Calculated properties

formula, symmetry, system, theory, result
cubic FeIr3, "Pm-3m, no. 221", +0.75% uniaxial strain parallel to [110], DFT (PBEsol), density of states within about 0.4 eV of the Fermi energy 1.106 states/eV per atom; max. atomic spin moment m_s 2.267 μB; E(ε) − E(0) 1.126 meV/atom; axial stress under uniaxial loading (tensile positive) 3.648 GPa
tetragonal YWO4, "I41/a, no. 88", P = 6 GPa, DFT (PBEsol), density of states within about 0.4 eV of the Fermi energy 0.634 states/eV per atom